Computed values

Compound, Symmetry, Theory, Result
GdCoGe3, "Cmmm, No. 65", DFT (PBEsol), density 8.136 g/cm³; average nearest-neighbour interatomic distance 2.437 Å; cell length a 4.068 Å; b 21.41 Å; lattice parameter c 4.069 Å; minimum Co–neighbor distance d_min 2.262 Å
Mg2AsSb3, Cmc21, DFT (r2SCAN), density 4.157 g/cm³; average nearest-neighbour interatomic distance 2.692 Å; cell length a 13.72 Å; b 7.749 Å; lattice parameter c 7.345 Å; average of the 4 shortest interatomic distances from the As site 2.659 Å
ZrTi3S8, "P2/m, No. 10", HSE06+D3, configurational energy (R-3m ordering taken as zero) 2.768 meV per atom
scheelite SrWO4, I41/a, rMGGAC, hole effective mass (harmonic mean over directions) 2.557 m_0